Computed values

1. KLiTe in P4/nmm, tetragonal: GGA-PBEsol electron band mass 0.24 mₑ
2. copper thiogallate (CuGaS2) in R-3m, rhombohedral: GGA-PBEsol electron band mass 0.30 mₑ [experiment: CuGaS2 (I-42d): electron mass = 0.13 m_e (phase-shift-difference)]
3. AsCl4Sb3Te4 in Cm, monoclinic: SCAN+rVV10 electron band mass 0.48 mₑ
4. Ca3SnTe4 in Pm-3m, cubic: SG4 electron band mass 0.08 mₑ
5. CaHg2S5Zn2 in R3m, rhombohedral: r²SCAN electron band mass 0.16 mₑ
6. CaNaP in F-43m, cubic: MS2 electron band mass 0.63 mₑ
7. CaO6PtW in P312, trigonal: MN15-L (remark: doubtful) electron band mass 3.77 mₑ
8. CdLi2MgN2 in R3m, rhombohedral: GGA-PBEsol electron band mass 0.11 mₑ
9. AlGa4P3Sb2 in R3m, rhombohedral: HSE electron band mass 0.17 mₑ
10. BiCdLi2MgSb in Pmm2, orthorhombic: GGA-PBEsol electron band mass 0.03 mₑ
11. AgF4Lu in P4/mmm, tetragonal: TASK electron band mass 0.64 mₑ
12. CaAl2SnO6 in R3: MGGAC electron band mass 0.42 mₑ